Simulation summary

Substitutional Sb on the S site (Sb$_{S}$) (site 1 of 2) in tungsten sulfoselenide (P$\bar{6}$m2, hexagonal) (1 in 12) was studied in PBE+D3(BJ), where its substitutional energy equals 2.75 eV.

Within SevenNet-l3i5 (machine-learned potential), F substituting for O (next to 1 Nb and 1 Ta) in TaNbO5 (P21/m) (1 in 20) is found to have a substitutional energy of -0.25 eV.

Within DFT (PBEsol), substitutional C on the N site (C$_{N}$) in titanium mononitride (1 in 16) is found to have a substitutional energy of 1.89 eV.

C substituting for N (site 1 of 5) in YSc2In2N5 (Imm2) (1 in 15) was studied in DFT-LDA, where its substitutional energy equals 4.15 eV.

Within DFT (PBEsol), Hf substituting for Nb (site 1 of 4) in TaNb2N3 (Cm) (1 in 12) (remark: doubtful: it includes the strain energy of another functional's geometry) is found to have a substitutional energy of -0.41 eV.

Substitutional Si on the Al site (Si$_{Al}$) in layered hexagonal aluminum nitride (1 in 16) was studied in DFT (PBE) (remark: doubtful: it includes the strain energy of another functional's geometry), where its substitutional energy equals 3.34 eV.

Substitutional Bi on the Ge site (Bi$_{Ge}$) (site 1 of 3) in ordered Sn$_{0.5}$Ge$_{1.5}$SiN$_{4}$ (Pm, monoclinic) (1 in 6) was studied in r2SCAN meta-GGA (remark: doubtful: it includes the strain energy of another functional's geometry), where its substitutional energy equals 4.67 eV.

Substitutional Mo on the Zr site (Mo$_{Zr}$) in ZrWC (P3m1, trigonal) (1 in 9) was studied in DFT (PBE), where its substitutional energy equals 0.80 eV.

Within DFT (PBEsol), substitutional N on the Ge site (N$_{Ge}$) (next to 4 Ge) in ordered Si$_{0.375}$Ge$_{0.625}$ (P$\bar{4}$3m, cubic) (1 in 20) is found to have a substitutional energy of 1.69 eV.

P substituting for C in Nb4WCN4 (P3m1) (1 in 4) was studied in DFT (PBEsol), where its substitutional energy equals 0.73 eV.

Within r2SCAN+rVV10, substitutional Te on the As site (Te$_{As}$) (next to 2 Al and 2 Ga) in ordered Al$_{0.5}$Ga$_{0.5}$As (I$\bar{4}$m2, tetragonal) (1 in 16) (remark: doubtful: it includes the strain energy of another functional's geometry) is found to have a substitutional energy of 1.27 eV.

C_N in Ti4BNS2 (No. 164) (site fraction 1/4) was studied in MACE-MPA-0 (machine-learned potential), where its substitutional energy equals 1.34 eV.

Substitutional Hf on the Sc site (Hf$_{Sc}$) (site 3 of 3) in ordered Sc$_{0.875}$Al$_{0.125}$N (Cmmm, orthorhombic) (1 in 14) was studied in PET-OMat-S (machine-learned potential), where its substitutional energy equals -0.29 eV.

Substitutional Br on the S site (Br$_{S}$) (next to 2 Sn and 1 Zr) in ZrSnS$_{4}$ (P2/m, monoclinic) (1 in 16) was studied in PBE+D3(BJ), where its substitutional energy equals -0.79 eV.

Substitutional Hg on the Zn site (Hg$_{Zn}$) (site 1 of 5) in ordered ZnSe$_{0.2}$Te$_{0.8}$ (R3m, rhombohedral) (1 in 20) was studied in MACE-MPA-0+D3(BJ) (machine-learned potential), where its substitutional energy equals 0.76 eV.

Substitutional Ga on the Si site (Ga$_{Si}$) (site 2 of 2) in ordered Ge$_{1.5}$Si$_{1.5}$N$_{4}$ (C2, monoclinic) (1 in 6) was studied in r2SCAN+D3(BJ) (remark: doubtful: it includes the strain energy of another functional's geometry), where its substitutional energy equals 3.02 eV.

Substitutional Sb on the Te site (Sb$_{Te}$) (site 1 of 4) in ordered Hg$_{0.25}$Zn$_{0.75}$S$_{0.5}$Te$_{0.5}$ (P3m1, trigonal) (1 in 12) was studied in PET-OMat-S (machine-learned potential), where its substitutional energy equals 1.24 eV.

Within revPBE, substitutional In on the Ti site (In$_{Ti}$) in ScTi$_{3}$N$_{4}$ (Pm$\bar{3}$m, cubic) (1 in 12) (remark: doubtful: it includes the strain energy of another functional's geometry) is found to have a substitutional energy of 5.53 eV.

Substitutional Mg on the Zn site (Mg$_{Zn}$) in Cd$_{2}$ZnTe$_{3}$ (P3m1, trigonal) (1 in 4) was studied in SevenNet-l3i5+D3(BJ) (machine-learned potential), where its substitutional energy equals -0.89 eV.

Substitutional Se on the P site (Se$_{P}$) in MnP-type iron monophosphide (under +4.5% of biaxial strain in the (001) plane, 1 in 16) was studied in PET-OMat-S (machine-learned potential), where its substitutional energy equals 1.18 eV.

Substitutional Si on the Al site (Si$_{Al}$) (site 1 of 2) in ordered Sc$_{0.5}$Al$_{0.5}$N (Cm, monoclinic) (1 in 9) was studied in r2SCAN meta-GGA, where its substitutional energy equals 1.21 eV.

Within PET-OMat-S (machine-learned potential), substitutional P on the Si site (P$_{Si}$) (site 9 of 9) in ordered Ge$_{0.1}$Si$_{0.9}$ (R3m, rhombohedral) (1 in 36) is found to have a substitutional energy of 0.14 eV.

Ga substituting for Cu in CuZnSe2 (R3m) (1 in 7) was studied in DFT (PBE), where its substitutional energy equals -1.69 eV.

Within DFT-LDA, substitutional As on the Sb site (As$_{Sb}$) (next to 3 Ga and 1 In) in CuPt-ordered In$_{0.5}$Ga$_{0.5}$Sb (R3m, rhombohedral) (1 in 14) is found to have a substitutional energy of -0.04 eV.